Computed values

- Sc-Rh-In compound ScRh₂In in P4/mmm: r²SCAN resistivity times mean free path along worst axis 57.7 ×10⁻¹⁶ Ω m²
- Mg-Pd-Pt compound Mg₂PdPt in Cmmm: r²SCAN calculated band gap with spin-orbit coupling 0.00 eV